First-principles data

We ran r2SCAN on Zr on the Ti site (ZrTi) in tetragonal Ti2CrPt2CuAl2 in P-4m2, No. 115 (1 in 8) and found that its lattice constant a is 4.307 Å, its lattice constant c is 6.168 Å, its mean distance from the doped site to its 8 nearest neighbours is 2.719 Å and its change in volume per atom is 1.515 %.
When the (100) orthorhombic SrNi2ZnF8 surface in Cmmm, No. 65 (10.2 Å film) is calculated with r2SCAN, the surface energy is 0.69 J/m2.
When tetragonal CaPb in P4/mmm, No. 123 is calculated with r2SCAN, the volume is 29.6 Å³/atom.
We ran r2SCAN on Zr on the Ti site (ZrTi) (site 2 of 2) in hexagonal Ti4SnPN2 in P-6m2, No. 187 (1 in 16) and found that its substitution energy is 0.12 eV.
When rhombohedral MgLa2SnO6 in R-3, No. 148 is calculated with TASK, the calculated widest gap near the Fermi level is 5.884 eV and the calculated gap between filled and empty levels is 5.884 eV.
We ran PBEsol on tetragonal NpOs2Si2 in I4/mmm, No. 139 and found that its volume is 16.2 Å³/atom.
When the (110) monoclinic SrTcO3 surface in C2/m, No. 12 (10.4 Å film) is calculated with MACE-MPA-0+D3(BJ) (machine-learned potential), the surface energy is 0.98 J/m2.
When the (11-20) rhombohedral Pb4SnSe4Te surface in R-3m, No. 166 (6.5 Å film) is calculated with r2SCAN, the mean distance to the nearest neighbour is 2.834 Å, the distance between the film's outermost nuclei is 4.468 Å and the shortest distance between two atoms is 2.658 Å.
When P substituting for Se (3-fold site) in Co4InSe8 in I-4m2 (1 in 16) is calculated with LDA (remark: doubtful: it includes the strain energy of another functional's geometry), the substitution energy is 0.34 eV.
We ran r2SCAN on the (010) orthorhombic Pt6Ni5Si surface in Cmmm, No. 65 (5.8 Å film) and found that its mean distance to the nearest neighbour is 2.533 Å, its distance between the film's outermost nuclei is 4.215 Å and its shortest distance between two atoms is 2.497 Å.
When Cu on the Mg site (CuMg) (next to 2 S and 2 Te) in triclinic Mg3Zn3S2Te4 in P1, No. 1 (1 in 9) is calculated with r2SCAN+D3(BJ)-ATM (remark: doubtful: it includes the strain energy of another functional's geometry), the substitution energy is 2.81 eV.
When S on the O site (SO) (site 8 of 8) in monoclinic MgCd3Zn4O8 in Pm, No. 6 (1 in 16) is calculated with HSE06, the calculated widest gap near the Fermi level is 1.840 eV and the calculated gap between filled and empty levels is 1.840 eV.